DFT results

LDA (VWN) predicts that Cs$_{2}$La$_{2}$SSe$_{3}$ (P3m1) has a calculated smallest direct gap of 2.302 eV.
r²SCANh gives chalcostibite CuSbS$_{2}$ (Pnma) (at 4.5 gigapascals) a calculated smallest direct gap of 1.875 eV. Measurements on CuSbS2 (Pnma) at ambient pressure find a smallest direct gap of 1.6 eV (300 K, optical absorption).